compound	space group	case	method	remark	energy of substitution [eV]
C<sub>5</sub>Mo<sub>2</sub>Ta<sub>3</sub>	#12	Nb substitutional on Ta (Nb<sub>Ta</sub>) (site 1 of 2), 1/9 substitution	PBE	doubtful: it includes the strain energy of another functional's geometry	0.01
HfSe<sub>4</sub>Ti	#164	Zr substitutional on Ti (Zr<sub>Ti</sub>), 1/4 substitution	MACE-MPA-0 (machine-learned potential)	doubtful: it includes the strain energy of another functional's geometry	-0.72